| Compound | System | Functional | Result |
|---|---|---|---|
| H-covered Si(001)-(2×1) with rebonded SB step edges, apart from the reacting sites | reaction Si3H8(g) → SiH(SiH3)2* + H* (dissociative adsorption) at the two atoms of the upper terrace's last dimer (bare Si and bare Si), surface cell area 4.73 nm² | r2SCAN+rVV10 | zero-point correction to E_a from the adsorbed state 0.00 eV; difference in zero-point energy between the transition state and the separated reactants -0.01 eV; ZPE shift of the initial-state adsorption energy (before reaction) 0.00 eV; difference in zero-point energy between the product and the separated reactants (product minus reactants) 0.05 eV |
| SiO2(101) surface (α-cristobalite) bearing 4.9 OH/nm² as single silanols | reaction O-TaCl4* + GeH4 → O-TaHCl3* + GeH3Cl (ligand swap with a co-reactant; following O-H* + TaCl5 → O-TaCl4* + HCl; the grafted Ta is bonded to one O and one OH of the surface), surface cell area 1.63 nm² | r2SCAN+rVV10 | zero-point correction to E_a from the adsorbed state 0.01 eV; difference in zero-point energy between the transition state and the separated reactants 0.03 eV; ZPE shift of the initial-state adsorption energy (before reaction) 0.03 eV; ZPE contribution to the overall reaction energy, with reactants and products both at infinite separation 0.00 eV |